Computed values

Formula & Space group & Case & Functional & min. optical phonon freq. at Γ (imag. as negative) [cm^-1] \\
\hline
YSc3In2N6 & P3m1 & +4.5% biaxial strain in the (10-10) plane, other dimensions held & HISS & 57.50 \\